{"compound": "adsorbed N2O → adsorbed N2 + adsorbed O on Ir(111) bearing 2.5 Me-amd ligands per nm²", "system": "1.61 nm² cell, Me-amd: N,N'-dimethylacetamidinate", "method": "r2SCAN+rVV10//rev-vdW-DF2", "remark": "not checked against measurements", "reaction energy at infinite separation of the adsorbed species [eV]": -1.99}
{"compound": "NH3* dissociation into NH2* + H* on the Rh(211) surface at an acac coverage of 1.7 nm⁻²", "system": "1.78 nm² cell, acac: acetylacetonate", "method": "rev-vdW-DF2", "remark": "not checked against measurements", "reaction energy at infinite separation of the adsorbed species [eV]": -0.13}
{"compound": "the reaction CH3CCHCCH3* → CH3CCHCCH2* + H* on Al/Cu-terminated θ-CuAl2(101)", "method": "RPBE//rev-vdW-DF2", "remark": "not checked against measurements; the surface itself rearranges", "reaction energy at infinite separation of the adsorbed species [eV]": 0.18}